Simulation summary

According to PBE, Fe3Pt3Pd2Ni4 (Pmm2) has a maximum distance from Fe to its first-shell neighbors of 2.774 angstrom.

At the PBEsol level, orthorhombic iron digermanide (Fmmm, no. 69) (P = 5 GPa) shows a maximum distance from Fe to its first-shell neighbors of 2.491 angstrom and a volume strain ε_V of -3.024 %.

According to PBEsol, monoclinic PdFeAs2Se2 (P21, no. 4) (P = 10 GPa) has a maximum distance from Fe to its first-shell neighbors of 2.336 angstrom and a volume strain ε_V of -6.152 %.

According to PBE, orthorhombic Cr4FeMgO8 (Imm2, no. 44) (+0.75% [100] uniaxial strain) has a maximum distance from Fe to its first-shell neighbors of 1.990 angstrom and an avg. transverse strain ε_T of -0.261 %.

According to LDA, orthorhombic NiFe3B2 (Fmm2, no. 42) (+1% (001) biaxial strain) has a maximum distance from Fe to its first-shell neighbors of 2.637 angstrom and a perpendicular strain ε_⊥ along the (001) normal of -1.006 %.

At the PBEsol level, orthorhombic PdPtFe2 (Cmmm, no. 65) (P = 8 GPa) shows a maximum distance from Fe to its first-shell neighbors of 2.649 angstrom and a volume strain ε_V of -3.416 %.

At the PBE level, orthorhombic AlInFe2Sc4 (Pmmm, no. 47) (+1.2% (010) biaxial strain) shows a maximum distance from Fe to its first-shell neighbors of 2.736 angstrom and a perpendicular strain ε_⊥ along the (010) normal of -0.779 %.

According to PBE, orthorhombic HFeSe2 (Pnnm, no. 58) (-2% (001) biaxial strain) has a maximum distance from Fe to its first-shell neighbors of 2.398 angstrom and a perpendicular strain ε_⊥ along the (001) normal of 1.252 %.

According to LDA, orthorhombic Ni5Pt4Fe2Mn (Pmm2, no. 25) (+2% (100) biaxial strain) has a maximum distance from Fe to its first-shell neighbors of 2.733 angstrom and a perpendicular strain ε_⊥ along the (100) normal of -2.457 %.

At the PBE level, monoclinic NiFe4 (C2/m, no. 12) (+1.5% (100) biaxial strain) shows a maximum distance from Fe to its first-shell neighbors of 2.619 angstrom and a perpendicular strain ε_⊥ along the (100) normal of -1.434 %.

According to PBEsol, orthorhombic PtCo3Fe4 (Cmmm, no. 65) (+2% [010] uniaxial strain) has a maximum distance from Fe to its first-shell neighbors of 2.819 angstrom and an avg. transverse strain ε_T of -0.682 %.

According to PBE, orthorhombic Co3Fe5 (Cmmm, no. 65) has a maximum distance from Fe to its first-shell neighbors of 2.473 angstrom.